We ran PBEsol on a (110)-oriented surface of tetragonal Fe₂IrAl₃ (#123) (8.2 Å thick film) and found that its density of states within about 0.2 eV of the Fermi level is 0.754 states/eV per atom, its spin polarisation near the Fermi level is -55.32 % and its largest spin moment on one atom is 1.998 μB.
When the (010) surface of TiMoAl2 (Imm2) (12.6 Å film) is calculated with HSE03, the density of states within about 0.2 eV of the Fermi level is 0.542 states/eV per atom.
We ran r²SCAN on the point defect Mn_Ti in tetragonal TiNb₂Al₂ (#127) (1/6 substitution) and found that its substitution energy is 0.72 eV.
When the neutral point defect V_Se (site 1 of 4) in monoclinic SnPt₂S₂Se₄ (#8) (36-atom simulation cell) is calculated with HSE06+D3(BJ), the calculated gap between filled and empty levels is 0.720 eV.